Simulation summary

Q: What does SCAN give for SrMgBiI (R-3m) (remark: doubtful: it includes the strain energy of another functional's geometry)?
A: The ΔE_f is -1.2 eV atom⁻¹.

Task: estimate the DFT (PBEsol) result for ScTiPd2 (P4/mmm).
Answer: ΔE_f -0.7 eV atom⁻¹

Task: estimate the SevenNet-0 (machine-learned potential) result for KReClF5 (I4mm).
Answer: ΔE_f -2.2 eV atom⁻¹

Task: estimate the MACE-MPA-0 (machine-learned potential) result for ordered ZnGeSb1.5As0.5 (C2).
Answer: ΔE_f 0.0 eV atom⁻¹